First-principles data

According to r²SCAN+D3(BJ), hexagonal MgPdO3 in P6322, hexagonal has an average volume per atom of 11.0 Å³/atom.
According to MACE-MPA-0 (machine-learned potential), orthorhombic ordered Ga0.8Al0.2P0.8As0.2 in Imm2, orthorhombic (+1.6% biaxial strain in the (010) plane) has an average volume per atom of 21.8 Å³/atom.
At the HSE level, rhombohedral ordered In0.4Al0.6As0.8Sb0.2 in R3m, rhombohedral shows a calculated minimum direct energy gap of 1.067 eV and a direction-averaged hole mass mh (harmonic mean) of 0.201 mₑ.
At the rVV10 level, trigonal GaAl3N3Sb in P3m1, trigonal (remark: without LO-TO splitting) shows a top zone-centre optical mode of 733 1/cm.
At the SCAN+rVV10 level, cubic Ba2IrZnO6 in Fm-3m, cubic (-1% biaxial strain in the (001) plane) (remark: not the ground state) shows a net spin moment of 0.30 μB/atom.
According to rVV10, trigonal In2ZrF6 in P-3m1, trigonal (-1.2% biaxial strain in the (0001) plane) has an E(ε) − E(0) of 0.717 meV atom⁻¹ and an average in-plane normal stress (+ tensile, − compressive) of -0.549 GPa.
According to PBEsol+DMFT, ZrRhPtAu in Pmmm has a maximum long-time d-shell magnetic moment in the paramagnetic phase of 0.000 μ_B, a largest instantaneous d-shell magnetic moment of 1.190 μ_B and a mass enhancement m*/m of 1.016.
At the DD-r²SCANH level, triclinic ordered Mg0.5Cd0.5Se in P1, triclinic shows a calculated electronic band gap of 2.87 eV.
At the HSE level, tetragonal Ca2Ir2AlSi in P4mm, tetragonal (remark: doubtful: it includes the strain energy of another functional's geometry) shows an E_f of -0.83 eV/atom.
At the LAK level, orthorhombic CrNi2 in Immm, orthorhombic (on the lattice of MoNi2) shows an average DOS within approximately ±0.2 eV of the Fermi level of 0.984 states/eV per atom and a mean Fermi velocity ⟨vF⟩ of 2.721 10⁵ m/s.
At the HSE06+D3(BJ) level, monoclinic BiSbAlS4Br in Cm, monoclinic (-0.8% biaxial strain in the (001) plane) shows a calculated minimum direct energy gap of 2.223 eV, an E(ε) − E(0) of 0.923 meV atom⁻¹ and an average in-plane normal stress (+ tensile, − compressive) of -0.861 GPa.
At the HSE12s level, tetragonal LaZn2Sb in P4/mmm, tetragonal shows an average DOS within approximately ±0.2 eV of the Fermi level of 0.331 states/eV per atom and a mean Fermi velocity ⟨vF⟩ of 7.330 10⁵ m/s.
At the GGA-PBEsol level, cubic ordered VCoSi0.25Ge0.75 in P-43m, cubic shows an incompressibility of 199 GPa.
At the HSE level, triclinic ordered Mg0.5Cd0.5SnPAs in P1, triclinic shows a ρ of 4.580 g/cm^3, an average nearest-neighbor distance of 2.554 Å, a length of lattice vector a of 6.019 Å, a lattice parameter b of 6.019 Å, a unit-cell parameter c of 7.226 Å and an average distance between Mg and its 4 nearest neighbours of 2.584 Å.
At the GGA-PBEsol level, BaAu2Sb2 in P21/m (remark: without LO-TO splitting) shows a top zone-centre optical mode of 160 1/cm.
According to r²SCAN, monoclinic ordered In0.75Ga0.25As0.75Sb0.25 in Pm, monoclinic (+1.5% uniaxial strain along [001], other dimensions held) (remark: without LO-TO splitting) has a top zone-centre optical mode of 220 1/cm.
According to TM, trigonal Ba2CdH6 in P-3m1, trigonal has a direction-averaged hole mass mh (harmonic mean) of 0.617 mₑ.
According to PET-OMat-S (machine-learned potential), orthorhombic TiMo5 in Cmmm, orthorhombic has a lowest Γ-point phonon frequency excluding acoustic modes (imaginary reported as negative) of 179.8 1/cm.
At the GGA-PBEsol level, AgCuSn4 in P4/mmm shows an average DOS within approximately ±0.2 eV of the Fermi level of 0.462 states/eV per atom.
According to MACE-MPA-0 (machine-learned potential), orthorhombic Sc2C in Pnnm, orthorhombic (remark: doubtful) has an average volume per atom of 16.8 Å³/atom.
At the HSE level, NiPtF6 in R-3 (-0.75% biaxial strain in the (10-10) plane) shows a largest on-site spin moment of 1.802 μ_B, an E(ε) − E(0) of 0.402 meV atom⁻¹ and an average in-plane normal stress (+ tensile, − compressive) of -0.683 GPa.
According to DFT-LDA, rhombohedral SrNiCuZn in R3m, rhombohedral has an E_f of -0.18 eV/atom.
According to GGA-PBEsol, tetragonal K3InI4 in I4/mmm, tetragonal (+1% uniaxial strain along [100]) has a lowest Γ-point phonon frequency excluding acoustic modes (imaginary reported as negative) of 16.29 1/cm, a direction-averaged optical dielectric constant of 3.982 and a n∞ (orientational average) of 1.995.
According to PET-OMat-S (machine-learned potential), orthorhombic ordered Cd0.5Zn0.5O in Pmc21, orthorhombic has an average volume per atom of 14.6 Å³/atom.